First-principles data

* Br$_{3}$CsIn (P-1): HSE06 theoretical band gap 3.7 eV
* PdGeSb (P21/c): r2SCAN reflectance (450 nm) 60 %, reflectance (550 nm) 60 %, reflectance (633 nm) 60 %, reflectance (650 nm) 60 %